Simulation summary

crystal & case & theory & remark & r(O-Si) [Å] & r(O_surf–Mg_ads) [Å] \\
\hline
dehydrated amorphous SiO$_2$ with strained, exposed Si sites and 1.4 free OH/nm² & surface O atom (bonded to Si, and to Mg of the adsorbate; 0.8 Å below the adsorbate-free surface's top heavy atom) beside reacted MgCp2 (split into C5H5Mg (on O) and C5H5 (on Si)), surface coverage 0.69 nm⁻² & r2SCAN+rVV10 & one small patch, and a learned potential made the glass; the surface is metastable, as it has a lower form; other products may be lower & 1.58 & 1.83 \\